## substitutional Si on the C site near the SiO$_2$/4H-SiC(11$\bar{2}$0) interface, 0.5 Å into the 4H-SiC from interface 1, at a site bonded to 4 Si
HSE06 results
remark: one site in one model; a metastable level; includes a wider rearrangement of the stack; involves a charge that breaks a bond of the interface's own; this method missed its lab check
transition level above valence band of 4H-SiC (+2/+1): 0.88 eV
transition level below conduction band of 4H-SiC (+2/+1): 2.25 eV
transition level above valence band of amorphous SiO2 (+2/+1): 3.29 eV
transition level below conduction band of amorphous SiO2 (+2/+1): 4.18 eV
transition level above valence band of 4H-SiC (+1/0): 0.82 eV
transition level below conduction band of 4H-SiC (+1/0): 2.31 eV

## [RuO$_2$(C$_3$H$_3$O$_4$)(OH)(H$_2$O)] species in an aqueous medium, trigonal bipyramidal, triplet, ligand bound by 1 carboxyl O, protonated at carboxyl O; ligand, in any protonation state: malonate
B3LYP-D4/C-PCM with 12 explicit outer waters results
mean bond length from Ru to the ligand's carboxyl O: 2.023 Å
mean bond length from Ru to oxo: 1.716 Å
mean bond length from Ru to hydroxide: 1.837 Å
mean bond length from Ru to water: 2.075 Å
number of hydrogen bonds donated to the outer waters: 3
number of hydrogen bonds accepted from the outer waters: 4

## amorphous In-Zn-O with In:Zn = 1:1, O atom (neighbours Zn at 2.04 Å (which has 4 O), Zn at 2.05 Å (4 O), Zn at 2.07 Å (4 O), In at 2.07 Å (4 O); 2.31 Å from the defect) at an O vacancy (charge +2; the missing O was bonded to 2 In and 2 Zn; nearest metals In at 2.1 Å, In at 2.2 Å, Zn at 2.4 Å, Zn at 2.7 Å and Zn at 3.3 Å)
r²SCAN ΔSCF results
remark: not checked against measurements; a learned potential made the glass; without the cell's charged background, about 0.2 eV higher per unit of positive charge
core-level O 1s binding-energy shift (relative to its element's mean in the defect-free film): 0.47 eV

## quartz (SiO$_2$) in P3$_2$21, Zr substitutional on Si neighboring the Li interstitial ($\mathrm{Zr_{Si}}$–$\mathrm{Li_{i}}$), net spin 1 μB at charge 0 and 0 μB at charge -1
DD-r²SCAN + one-dimensional multiphonon theory with HSE06 coupling results
remark: a lower electronic state was found; one vibration describes it poorly; such values missed their lab check badly, and real capture can be far faster
direct multiphonon capture cross-section at 300 K (electron capture at charge 0): 9.7e-16 cm²

## reaction AlCl3* → AlCl2* + Cl* on Al-terminated θ-CuAl2(001) precovered with 2.2 dmap per nm², 1.83 nm² cell, dmap: 1-dimethylamino-2-propoxide
r²SCAN+rVV10//rev-vdW-DF2 results
remark: the same calculation in rev-vdW-DF2 missed its lab check on clean surfaces' barriers; the layer rearranges into a higher form than its reference, and a lower one may exist
energy of the transition state relative to the gas-phase reactant: -1.63 eV

## adsorbed MoO$_2$Cl$_2$ on Si-terminated Mo$_3$Si(110) carrying 14.8 pre-adsorbed H per nm², 1.35 nm² cell
rev-vdW-DF2 results
remark: the layer rearranges into a higher form than its reference, and a lower one may exist; an adsorbed state may be short-lived
net Bader charge on the adsorbate: -2.58 e
work function change on adsorption: 0.12 eV
highest harmonic wavenumber of the adsorbate: 683 cm-1

## single H atom adsorbed on monolayer 1T-HfSe$_2$
r²SCAN+rVV10 results
remark: not checked against measurements; may depend on the cell and k-mesh
adsorption energy from the free atom (negative if bound): -1.109 eV

## hexagonal SiC in P6$_3$mc, Si-site W impurity at the basal 90° Shockley partial dislocation with C core, 4H polytype, Burgers vector 1/3⟨1-100⟩, line along ⟨11-20⟩, glide plane (0001), core structure: glide set, with the single-period reconstruction, one defect per 12.3 Å of line
r2SCAN results
remark: this method missed its lab check in Si; the clean core has a lower form, which was corrected for
binding energy to the dislocation (positive if they attract, Fermi level 0.51 eV above the valence band): 1.69 eV
binding energy to the dislocation (positive if they attract, Fermi level 2.07 eV above the valence band): 2.78 eV

## the aqueous equilibrium [Ti(PO4)(OH)3(H2O)]²⁻ + H3PO4 ⇌ [Ti(HPO4)2(OH)2(H2O)]²⁻ + H2O, ligand, in any protonation state: phosphate
ωB97M-V/SMD//B3LYP-D4 with 12 explicit outer waters plus a DLPNO-CCSD(T) correction found without them results
remark: not checked against measurements, and ωB97M-V/SMD's mean absolute error on binding constants is 2.5 log units
log10 of the equilibrium constant at 25 °C: 7.4

## cubic AlAs, Be substitutional on Al neighboring a vacant As site (BeAl–VAs), in its lowest form at each charge
HSE06 results
remark: not checked against measurements
transition level above the valence band top at a hydrostatic volume change of -1.5% (0/-1): 1.708 eV
transition level above the valence band top at a hydrostatic volume change of +1.5% (0/-1): 1.759 eV
transition level above the valence band top at +2% biaxial strain in the (001) plane in the most favourable orientation (0/-1): 1.569 eV
transition level above the valence band top at +1% strain under uniaxial stress along [110] in the most favourable orientation (0/-1): 1.701 eV

## cubic AlGa$_3$P$_4$ in P$\bar{4}$3m, Cr substitutional on Ga (CrGa), an ordered alloy, with the pure elements as reservoirs
rev-vdW-DF2 with HSE06 band edges results
remark: not checked against measurements
formation energy with Fermi level in mid gap: 1.87 eV
most stable charge with Fermi level in mid gap: 0.00 e

## hexagonal La$_2$O$_3$, Sb substitutional on La (SbLa), net spin 0 μB at charge +2 and 1 μB at charge +1, in a metastable form at charge +1
DD-r²SCAN + one-dimensional multiphonon theory with HSE06 coupling results
remark: one charge is never the lowest (negative U); one vibration describes it poorly; the host also self-traps holes; depends on where the coupling is taken; such values missed their lab check badly, and real capture can be far faster
direct multiphonon capture cross-section at 300 K (hole capture at charge +1): 3.2e-22 cm²

## T-phase (P4mm) PbZr$_{0.5}$Ti$_{0.5}$O$_3$ (001) layer between two grounded Ag (001) contacts, 16 cation planes thick, ending in (Zr,Ti)O2 below and PbO above, ordered alloy, fcc Ag strained to fit the film, single domain, polarized toward the top interface
RPBE on r²SCAN+rVV10 geometries results
remark: the same calculation in HSE06 missed its lab check; sensitive to the k-mesh
electron barrier (interface that the polarization points away from): 1.79 eV
electron barrier (interface that the polarization points toward): 1.08 eV
hole barrier (interface that the polarization points away from): 0.71 eV
hole barrier (interface that the polarization points toward): 1.42 eV

## monoclinic ZrO$_2$ in P2$_1$/c, As substitutional on Zr (AsZr), net spin 1 μB at charge 0 and 0 μB at charge -1
r2SCAN results
remark: one charge is never the lowest (negative U); the host also self-traps holes; from an extrapolated curve; such barriers missed their lab check, and real ones can be far lower
classical capture barrier from the configuration-coordinate curves (hole capture at charge -1): 0.05 eV

## clean Rh(111) surface, C atom (in C4CrO4; bonded to O and Cr, and to 2 Rh of the surface) of reacted Cr(CO)6 (split into C4CrO4 (on Rh) and 2 × CO (on Rh)), coverage 1.01 per nm²
PBEsol ΔSCF on r²SCAN+rVV10 geometries results
remark: not checked against measurements; other products may be lower
core-level C 1s binding-energy shift (relative to C bonded to O and Cr in gaseous Cr(CO)6, after adding the adsorbate-free surface's work function): -2.96 eV

## periclase (MgO), Au substitutional on Mg (AuMg), charge +2, spin 1/2, about D4h symmetry, nucleus: Au with 6 O at 2.02 to 2.21 Å, part of the defect and with the most spin
HSE06 results
remark: transition-metal guests' couplings missed their lab check; the orbital term is left out, and may be large
principal ¹⁹⁷Au hyperfine value (smallest in size): -38.5 MHz
principal ¹⁹⁷Au hyperfine value (middle in size): -90.5 MHz
principal ¹⁹⁷Au hyperfine value (largest in size): -90.5 MHz
core-polarization part of the isotropic ¹⁹⁷Au hyperfine coupling: -71.9 MHz

## cyclo[CCH(O)CHCHCH] adsorbed on Cu(111)
optB88-vdW//rev-vdW-DF2 results
remark: the same calculation in rev-vdW-DF2 missed its lab check
formation energy (against H2O(g), CH4(g) and H2(g)): 7.33 eV

## amorphous In-Ga-Zn oxide (In:Ga:Zn = 1:1:2), Zn atom (neighbours O at 1.87, 1.99, 2.02 and 2.03 Å; nearest metal Zn at 2.95 Å; 4.84 Å from the defect) at an O vacancy with one H 3.1 Å away (charge 0; as H on metal; the missing O was bonded to 2 Ga and 1 Zn; the metals nearest to the vacant site are In at 1.9 Å, Zn at 2.2 Å, Ga at 2.7 Å, In at 3.0 Å and Ga at 3.1 Å)
LAK on r²SCAN geometries results
remark: not checked against measurements; a learned potential made the glass; it may ionize in a larger cell; the isotropic part lacks core polarization; this form is never the stable one in HSE06
isotropic ⁶⁷Zn hyperfine coupling: 15.6 MHz
principal ⁶⁷Zn hyperfine value (smallest in size): 14.3 MHz
principal ⁶⁷Zn hyperfine value (middle in size): 14.8 MHz
principal ⁶⁷Zn hyperfine value (largest in size): 17.6 MHz

## amorphous In-Ga-Zn oxide (In:Ga:Zn = 2:3:1), O atom (neighbours Ga at 1.91 Å (which has 4 O), Ga at 2.12 Å (4 O), In at 2.15 Å (5 O), In at 2.57 Å (6 O); 2.4 Å from the defect) at an O vacancy (charge 0; the missing O was bonded to 2 In and 2 Ga; nearest metals In at 1.9 Å, Ga at 1.9 Å, Ga at 2.4 Å, In at 2.4 Å and In at 3.6 Å)
LAK with a full core hole on r²SCAN geometries results
remark: such values missed their lab check; a learned potential made the glass
shift of the onset of the O K-edge absorption (relative to the same atom without the defect): -0.44 eV
shift of the centroid of the O K-edge absorption (relative to the same atom without the defect): -0.44 eV

## Ni/graphene (single adatom) at 3% biaxial tension
r²SCAN+rVV10 results
remark: this method missed its lab check on metal adatoms
adsorption energy from the free atom (negative if bound): -1.539 eV

## amorphous In-Ga-Zn-O (In:Ga:Zn = 2:2:1), metal with a share of the trapped electrons at interstitial H (charge -1; with two electrons trapped on metals)
r²SCAN ΔSCF results
remark: not checked against measurements; a learned potential made the glass; some sites may ionize in a larger cell; some sites aren't minima in HSE06; some sites include a lasting rearrangement of the glass; most sites are probably less stable than at charge +1
scatter (1σ) of the core-level In 3d binding-energy shift (over 40 sites where that is In): 0.23 eV

## amorphous InGaZnO$_4$ with 6.9 OH groups/nm², F atom (in a molecule with no bond to the surface; bonded to Cl; accepting an H bond from O; one of 2 alike) of intact adsorbed ClF3, coverage 0.86 per nm²
HSE06 ΔSCF on r²SCAN+rVV10 geometries results
remark: its lab check passed, but had no case like this; one small patch, and a learned potential made the glass; the surface is metastable, as it has a lower form; at best metastable, as a reacted form is lower; less sure, as electrons probably drifted into a level that the hole pulls down; a charge-transfer final state, so the main line may lie higher
core-level F 1s binding energy (from the vacuum level of the adsorbate-free surface, calibrated to one measured line): 690.56 eV

## gaseous Pt(OH)(Me-amd), name: (N,N'-dimethylacetamidinato)(hydroxo)platinum
G0W0@ωB97X-D3(BJ)//ωB97X-D3(BJ) results
remark: not checked against measurements
binding energy of occupied level 7 (counted from the highest, with levels of like energy grouped): 11.2 eV
binding energy of occupied level 8 (counted from the highest, with levels of like energy grouped): 12.2 eV
binding energy of occupied level 9 (counted from the highest, with levels of like energy grouped): 12.6 eV
binding energy of occupied level 10 (counted from the highest, with levels of like energy grouped): 13.0 eV
binding energy of occupied level 11 (counted from the highest, with levels of like energy grouped): 14.1 eV
binding energy of occupied level 12 (counted from the highest, with levels of like energy grouped): 14.6 eV

## gaseous P(CF3), name: (trifluoromethyl)phosphorus
binary-encounter-Bethe (BEB) theory on Hartree-Fock orbitals with an ωB97M-V threshold results
remark: this method missed its lab check
peak total electron-impact ionization cross section: 7.19 Å²